{"formula": "monoclinic La4Er2O9", "sg": "C2/m, No. 12", "xc": "HSEsol", "remark": "4f levels left out", "calculated minimum direct band gap [eV]": 5.09, "bandgap calculated with spin–orbit coupling (SOC) [eV]": 4.78}
{"formula": "spinel sodium tungstate", "xc": "HSE06", "calculated minimum direct band gap [eV]": 6.71, "bandgap calculated with spin–orbit coupling (SOC) [eV]": 6.70, "ρ [g/cm3]": 5.10, "formation energy with respect to competing phases [meV/atom]": -80}
{"formula": "Tl2HfF6", "sg": "C2/m", "xc": "r2SCAN", "calculated minimum direct band gap [eV]": 5.15}
{"formula": "cubic Ti6Ga2O", "sg": "Fm-3m, No. 225", "xc": "HSE06", "calculated minimum direct band gap [eV]": 0.37, "bandgap calculated with spin–orbit coupling (SOC) [eV]": 0.31}
{"formula": "TiGe3O8", "sg": "P21/c", "xc": "HSE06", "calculated minimum direct band gap [eV]": 3.61, "bandgap calculated with spin–orbit coupling (SOC) [eV]": 3.61}
{"formula": "Mg5Zn2O7", "sg": "C2/m", "xc": "HSE06", "calculated minimum direct band gap [eV]": 5.34, "formation energy with respect to competing phases [meV/atom]": 34}
{"formula": "LiCd2Zn2AlS6", "sg": "I-42d", "xc": "HSE06", "calculated minimum direct band gap [eV]": 3.37}
{"formula": "Al2Cr2O9", "sg": "P-3m1", "xc": "HSE06", "calculated minimum direct band gap [eV]": 3.56}
{"formula": "rhombohedral MgSc2SnO6", "sg": "R-3, No. 148", "xc": "HSE06", "calculated minimum direct band gap [eV]": 5.79, "bandgap calculated with spin–orbit coupling (SOC) [eV]": 5.71}
{"formula": "CaIr2As2", "sg": "P3221", "xc": "HSE06", "calculated minimum direct band gap [eV]": 0.67, "bandgap calculated with spin–orbit coupling (SOC) [eV]": 0.53}
{"formula": "Cu4TiTe4", "sg": "P-43m", "xc": "r²SCANh", "calculated minimum direct band gap [eV]": 1.70, "bandgap calculated with spin–orbit coupling (SOC) [eV]": 1.58, "ρ [g/cm3]": 6.28}
{"formula": "trigonal Mg2Sc2Sn2O9", "sg": "P-3c1, No. 165", "xc": "r2SCAN", "calculated minimum direct band gap [eV]": 3.73}